Mn₂MoC [Pnma, No. 62], (110) face by DFT-r2SCAN → surface energy 2.31 J/m2
theta-alumina, (100) face by DFT-r2SCAN → surface energy 0.81 J/m2 [lab value: Al2O3 (phase not stated): mean surface energy 0.905 J/m² (polycrystal)]
Pb2Sb2Te3 [R-3m], (11-26) surface by r2SCAN+rVV10 (remark: perhaps lowered by a distortion) → surface energy 0.31 J/m2
Fr2SrCdAt6 [I4/m], (211) surface by r2SCAN+rVV10 → surface energy 0.25 J/m2
RbK5Si6B18 [Cm], (13-1) surface by DFT-r2SCAN (remark: may be polar) → surface energy 1.43 J/m2
AgAs₃ [I4̄2d, No. 122], (100) face by r2SCAN+rVV10 → surface energy 0.43 J/m2
Na3VO4·3H2O [R3], (02-21) surface by DFT-r2SCAN (remark: may be polar) → surface energy 0.65 J/m2
Ga₃CuP₂S₂ [P4̄m2, No. 115], (001) face by r2SCAN+rVV10 → surface energy 0.59 J/m2
Cu(SO2)4(AsF6)2 [P21/c], (021) surface by r2SCAN+rVV10 → surface energy 0.18 J/m2
Cd₂MgTeSe₂ [I4̄m2, No. 119], (116) face by r2SCAN+rVV10 → surface energy 0.46 J/m2
CdNa₂SiO₄ [I4̄2m, No. 121], (112) face by DFT-r2SCAN → surface energy 0.79 J/m2
MnHf [Pm3̄m, No. 221], (310) face by DFT-r2SCAN → surface energy 1.76 J/m2
Mn2Pd6B [P4/mmm], (102) surface by DFT-r2SCAN → surface energy 1.65 J/m2
RbPO3 [P21/c], (001) surface by DFT-r2SCAN → surface energy 0.26 J/m2
PdFe₄Re₃ [P6̄m2, No. 187], (101̄1) face by DFT-r2SCAN → surface energy 2.62 J/m2
Al₆MgAs₄Te₄ [F4̄3m, No. 216], (110) face by DFT-r2SCAN (remark: may be polar) → surface energy 0.66 J/m2